{"formula": "low-density a-InGaZnO₄ model with ρ = 5.24 g·cm⁻³", "case": "H atom (neighbours Ga at 1.58 Å (which has 3 O), Zn at 2.07 Å (3 O); nearest O at 2.84 and 2.85 Å) at an O vacancy holding one H (charge -1; as H on metal; the missing O was bonded to 2 Ga and 1 Zn; nearest metals Ga at 1.8 Å, Zn at 2.0 Å, Ga at 2.8 Å, Zn at 3.1 Å and Zn at 3.6 Å)", "xc": "r²SCAN", "remark": "such values missed their lab check, which had only other elements; a learned potential made the glass; it may ionize in a larger cell; metals trap two of the electrons, and in HSE06 such forms are almost never as stable as charge +1", "C_Q(²H) [MHz]": 0.071, "quadrupolar asymmetry parameter η_Q": 0.17}